DFT results

[PBE0-D3(BJ)//ωB97X-D3(BJ)] the gas-phase dissociative ionization e⁻ + CBr3I → CBr2I + Br⁺ + 2 e⁻: thermodynamic energy threshold E_thr at 0 K = 13.89 eV
[HSE06 on r²SCAN geometries] amorphous InGaZnO4 (cooled at 3 K/ps), Ga atom (bonded to 4 O; 3.73 Å from the defect) at interstitial H (charge -1; as a hydroxyl; nearest metals Ga at 2.4 Å, Ga at 2.4 Å, In at 2.6 Å, In at 2.7 Å and In at 2.9 Å) (remark: such values missed their lab check; a learned potential made the glass; metals trap two of the electrons, and in HSE06 such forms are almost never as stable as charge +1; the sign means little, as η is near 1): C_Q(⁷¹Ga) = -19.1 MHz
[r2SCAN] alpha-Al2O3 (space group R-3c, #167), Ir substituting for Al (IrAl), neutral charge state: Ir–O distance to the 6 nearest O neighbors = 2.04 Å, longitudinal force constant Φ_L(Ir–O) for the 6 O atoms nearest to Ir = 14.6 eV/Å²
[r²SCAN-D4//ωB97X-D3(BJ)] the gas-phase dissociative electron attachment e⁻ + HfH(NMe2)2 → HfH(NMe2)⁻ + NMe2 (remark: not checked against measurements): thermodynamic energy threshold E_thr at 0 K = 3.77 eV